Simulation summary

At the G0W0@ωB97X-D3(BJ)//ωB97X-D3(BJ) level, gaseous BHEt2 (name: diethylborane) (remark: not checked against measurements) shows a binding energy of occupied level 9 counted down from the HOMO, degenerate levels counted once of 20.3 eV, a binding energy of occupied level 10 counted down from the HOMO, degenerate levels counted once of 20.8 eV and a binding energy of occupied level 11 counted down from the HOMO, degenerate levels counted once of 24.1 eV.